DFT results

3C-carborundum (F-43m), -2.4% [110] uniaxial strain, lateral dimensions fixed by GFN1-xTB (tight binding) => me* 0.42 m_e [lab value: unstrained SiC (zincblende, F-43m): electron mass = 0.31 m_e]
c-boron nitride by DFT-PBE => me* 0.39 m_e
villiaumite (sodium fluoride), P = 3 GPa by mBJ => me* 0.70 m_e
cubic perovskite CsCaBr3 (Pm-3m) by GLLB-SC => me* 0.37 m_e
2H-SnS2 (P-3m1), -1% biaxial strain in the (0001) plane by PBE+D3 => me* 0.42 m_e
Al2InScN4 (P4mm) by DFT-PBEsol (remark: doubtful) => me* 0.27 m_e
ZnBeS2 (P3m1), +3% [0001] uniaxial strain, lateral dimensions fixed by LDA (VWN) => me* 0.23 m_e
table salt (NaCl) by DFT-PBE => me* 0.40 m_e
GaInB2N4 (I-4) by DFT-PBE => me* 0.41 m_e
zinc-blende ZnS, +2% [110] uniaxial strain, lateral dimensions fixed by PBE+D3 => me* 0.17 m_e [lab value: unstrained ZnS (zincblende, F-43m): electron mass = 0.34 m_e (average mass at zone centre)]
chalcopyrite lithium selenogallate by DFT (LDA) => me* 0.23 m_e
B2NP (P-4m2), -0.5% biaxial strain in the (001) plane by MS2 => me* 0.35 m_e
beta-strontium carbodiimide, -1.6% biaxial strain parallel to (0001) by DFT (LDA) => me* 0.55 m_e
Al4SbAs3 (I-42m) by DFT-PBEsol => me* 0.18 m_e
sodium hexafluoroantimonate(V) (NaSbF6) (Fm-3m), P = 6 GPa by DFT-PBEsol => me* 0.84 m_e
Sr2AsBr (R-3m) by DFT-PBEsol (remark: doubtful) => me* 0.41 m_e